First-principles data

With DFT-PBE, we obtain for the (110) NiCuSe2S2 surface in P2/m, monoclinic (5.8 Å film) (remark: doubtful: it includes the strain energy of another functional's geometry) a surface energy per unit area of 0.1 J/m². Calculations on the (10-10) TiNb3Ru6Al2 surface in P-3m1, trigonal (3.8 Å film) with DFT-PBEsol yield a surface energy per unit area of 2.9 J/m². Calculations on a (110)-oriented surface of lead dichloride (PbCl2) in Fm-3m, cubic (12.2 Å film) with RPBE (remark: doubtful: it includes the strain energy of another functional's geometry) yield a surface energy per unit area of 0.0 J/m². Calculations on a (100)-oriented surface of argutite (germanium oxide) (8.9 Å film) with SevenNet-l3i5 (machine-learned potential) yield a surface energy per unit area of 0.8 J/m². Experimentally, Au (Fm-3m) has a mean surface energy of 1.41 J/m² (at melting point, in vacuum, zero creep). Calculations on the (111) surface of Au in Im-3m (12.4 Å film) with EAM (force field) yield a surface energy per unit area of 1.6 J/m². With DFT-r2SCAN, we obtain for the (11-20) ordered GaP0.2As0.8 surface in R3m, rhombohedral (6.0 Å film) (remark: doubtful: it includes the strain energy of another functional's geometry) a surface energy per unit area of 0.8 J/m². With DFT-PBEsol, we obtain for the (10-10) 2H-zinc(II) sulfide surface (9.8 Å film) a surface energy per unit area of 0.5 J/m². Calculations on the (11-20) ordered Ta0.5Nb0.5N surface in P-6m2, hexagonal (8.9 Å film) with PET-OMAD-S (machine-learned potential) yield a surface energy per unit area of 2.9 J/m². With PET-OMat-S (machine-learned potential), we obtain for the (100) ordered Hf0.25Zr0.25Ti0.5O2 surface in I-4m2, tetragonal (10.2 Å film) a surface energy per unit area of 0.7 J/m². Calculations on the (10-10) surface of Lu in P63/mmc (12.2 Å film) with SevenNet-l3i5 (machine-learned potential) yield a surface energy per unit area of 0.7 J/m². Calculations on the (100) surface of Rh3Te2 in Cmcm (5.5 Å film) with DFT-PBE (remark: doubtful: it includes the strain energy of another functional's geometry) yield a surface energy per unit area of 0.8 J/m². Calculations on the (110) YSc4N5 surface in I4/m, tetragonal (10.2 Å film) with DFT-PBEsol yield a surface energy per unit area of 2.0 J/m². Calculations on the (11-20) SnGe2SeTe2 surface in P3m1, trigonal (8.4 Å film) with DFT-PBE yield a surface energy per unit area of 0.2 J/m². Calculations on the (110) surface of MoGeSi in I4mm (6.8 Å film) with MACE-MPA-0 (machine-learned potential) yield a surface energy per unit area of 1.6 J/m². With DFT-PBE, we obtain for the (11-20) CdZn2O3 surface in P3m1, trigonal (10.1 Å film) a surface energy per unit area of 0.6 J/m². With DFT-PBEsol, we obtain for the (0001) C40 niobium disilicide surface in P6222, hexagonal (4.4 Å film) a surface energy per unit area of 2.4 J/m².